Ta4CN3 in P-6m2
functional: r2SCAN
mean atomic volume: 10.9 A^3/atom